DFT results

According to HSE06 hybrid DFT, cubic silver tetracyanoborate (AgBC4N4) (space group No. 215) has a volume of 19.3 Å3/atom. According to HSE06 hybrid DFT, Na2BaSrB2O6 (space group Cm) has a volume of 13.0 Å3/atom. At the PET-OMat-S (machine-learned potential) level, orthorhombic In2Al2NSb3 (space group No. 25) shows a volume of 26.8 Å3/atom. At the GGA-PBEsol level, rhombohedral AgNi8In3 (space group No. 160) (P = 2.5 GPa) shows a volume of 13.0 Å3/atom. According to GGA-PBEsol, monoclinic Ca2ScAgS4 (space group No. 10) (uniaxial [100] strain of +1.2%) has a volume of 20.4 Å3/atom. According to PET-MAD-S 1.6 (machine-learned potential), tetragonal Ni3Ga (space group No. 139) (uniaxial [110] strain of -0.75%) has a volume of 11.0 Å3/atom. According to rev-vdW-DF2, trigonal VSn2PtTe8 (space group No. 164) has a volume of 28.6 Å3/atom. At the SevenNet-l3i5 (machine-learned potential) level, tetragonal CsTlTcFCl5 (space group No. 99) shows a volume of 30.0 Å3/atom. According to SevenNet-l3i5 (machine-learned potential), tetragonal Fe4N3 (space group No. 139) has a volume of 9.1 Å3/atom. According to GGA-PBEsol, tetragonal BaCuTe2 (space group No. 129) has a volume of 29.4 Å3/atom. According to SCAN+rVV10, rhombohedral Hg2RhAl3 (space group No. 166) (P = 10 GPa) has a volume of 15.8 Å3/atom. At the HSE06 hybrid DFT level, tetragonal TaFeNi2 (space group No. 123) (remark: doubtful: the cell isn't fully relaxed) shows a volume of 12.4 Å3/atom. According to SevenNet-l3i5 (machine-learned potential), rhombohedral ordered Na0.8Li0.2I (space group No. 166) (biaxially strained by -2% in the (11-20) plane) has a volume of 32.5 Å3/atom. According to GGA-PBEsol, tetragonal Cu2CdSnTe4 (space group No. 121) (biaxially strained by -1.2% in the (110) plane) has a volume of 28.9 Å3/atom. At the DFT-LDA level, In3GaAs2Sb2 (space group Fmm2) (+0.75% biaxial strain in the (001) plane) shows a volume of 29.3 Å3/atom. According to HSE06 hybrid DFT, rhombohedral MgAl2GeO6 (space group No. 146) has a volume of 9.0 Å3/atom.